First-principles data

HfTa₂Mo₃C₆ in Pm, No. 6; GGA-PBEsol; computed Eg 0.00 eV